Calculated properties

Si in Fd-3m, no. 227, interstitial carbon atom at the Frank partial dislocation bounding an extrinsic stacking fault, Burgers vector 1/3⟨111⟩, line along ⟨110⟩, fault plane (111), core structure: 5/7 ring, with every atom fourfold, one defect per 15.4 Å of line
functional: HSE06 on r²SCAN geometries
remark: the same calculation in r2SCAN missed its lab check
binding energy to the dislocation (positive = attractive) at a Fermi level 0.19 eV above the VBM: 2.56 eV
binding energy to the dislocation (positive = attractive) at a Fermi level 0.8 eV above the VBM: 2.70 eV

gallium arsenide (GaAs) in F-43m, no. 216, Zn interstitial at the As-core 90° Shockley partial dislocation, Burgers vector 1/6⟨112⟩, line along ⟨110⟩, glide plane (111), core structure: glide set, with the double-period reconstruction, one defect per 16.0 Å of line
functional: r2SCAN
remark: this method missed its lab check in Si; the core shifts or is rebuilt, so it depends on the defects' spacing
segregation energy to the dislocation for charge state 0, sign chosen so that positive means attraction: 1.69 eV